Simulation summary

Q: What does HSE06 on r2SCAN+rVV10 geometries give for a vacuum-separated ZrO2 (110) slab containing 8 cation layers and constructed from the monoclinic structure (space group P21/c) (3 O replaced by NH on each surface per 39 Å² cell) (remark: not checked against measurements; sensitive to the arrangement of H; the k-mesh can miss a band edge)?
A: The ionisation energy (mean of both faces) is 5.63 eV, the electron affinity (mean of both faces) is 1.15 eV and the computed band gap (counting any surface states) is 4.48 eV.

Task: estimate the one-shot HSE06 on r2SCAN+rVV10 orbitals and geometries result for a free-standing (112) film of 7 cation layers cut from tetragonal (P42/nmc) Hf0.5Zr0.5O2 (indexed on a 3.6 × 3.6 × 5.2 Å cell, Hf and Zr in alternate planes, bare) (remark: not checked against measurements; the film left that phase as it relaxed, and what it became depends on the search; the k-mesh can miss a band edge).
Answer: ionisation energy (mean of both faces) 7.26 eV, electron affinity (mean of both faces) 2.08 eV and computed band gap (counting any surface states) 5.19 eV

Q: What does HSE06 on r2SCAN+rVV10 geometries give for a vacuum-separated HfO2 (001) slab containing 6 cation layers and constructed from the monoclinic structure (space group P21/c) (bare slab subjected to a biaxial strain of -3%) (remark: this method missed its lab check; the k-mesh can miss a band edge)?
A: The ionisation energy (from the bulk band edge, mean of both faces) is 8.82 eV.